CoSi (P213, no. 198), F interstitial, F incorporated from HF with loss of H2, at its preferred site coordinated to 2 Si and 2 Co
functional: PBEsol on rescaled r2SCAN geometries
remark: not checked against measurements
solution energy E_sol excluding zero-point energy: 5.66 eV
energy of dissolution (r2SCAN ZPVE included): 5.62 eV

ScAl3 (Pm-3m, no. 221), W dopant on an Al site
functional: PBEsol on r2SCAN geometries
remark: not checked against measurements
solution energy of W relative to bulk W and bulk Al: 1.36 eV